First-principles data

Task: estimate the LAK result for the Al_Si defect in dilithium metasilicate (Li2SiO3) [Cmc21] (sublattice concentration 1/6).
Answer: M_tot per cell 1 μ_B and maximum spin magnetic moment on a single atom 0.373 μ_B

Q: What does SOGGA give for Na2LiCoH6 [Fm-3m]?
A: The average electronic part of the relative permittivity is 4.341, the isotropically averaged refractive index n(λ → ∞) is 2.083 and the refractive index difference n_e − n_o is 0.000.

Q: What does MACE-MPA-0 (machine-learned potential) give for Zr2V3Pt [P63/mmc]?
A: The bulk modulus is 137 GPa.

Task: estimate the HSE06 result for a (100)-oriented KTlS surface [P21/m] (11.1-Å-thick slab).
Answer: surface energy σ 0.2 J/m²

Task: estimate the HSEsol result for V substituting for Cu in CaCuO2 [P4/mmm] (1 in 8).
Answer: M_tot per cell 0.070 μ_B and maximum spin magnetic moment on a single atom 0.617 μ_B

Q: What does HSE06 give for the (100) surface of MgZn2Te3 [I-4m2] (8.7 Å film)?
A: The calculated band-gap energy is 2.8 eV.

Q: What does PET-MAD-S 1.6+D3(BJ) (machine-learned potential) give for CdHg2SSe2 [Cmc21]?
A: The bulk modulus is 52 GPa.

Q: What does r2SCAN give for Ir4As4TeSe3 [R3]?
A: The calculated band-gap energy is 1.4 eV.

Task: estimate the HSE06+BSE result for a sheet of SiC [R3m] (2 layers).
Answer: exciton binding energy (lowest direct state) 0.647 eV and E_opt (first bright exciton) 2.311 eV

Q: What does SevenNet-l3i5 (machine-learned potential) give for the neutral V_Zn defect (site 2 of 3) in MgPd6Zn5 [Cmmm] (relative to the pure elements, supercell of 36 atoms)?
A: The ΔE_f is 1.5 eV.

Q: What does optB88-vdW give for the (110) surface of ScAlN2 [P4/nmm] (10.8 Å film)?
A: The VBM depth below vacuum is 4.0 eV.

Q: What does HSE06 give for a (100)-oriented Nb3Ni5Sb5 surface [C2] (9.2-Å-thick slab) (remark: doubtful: it includes the strain energy of another functional's geometry)?
A: The surface energy σ is 1.7 J/m².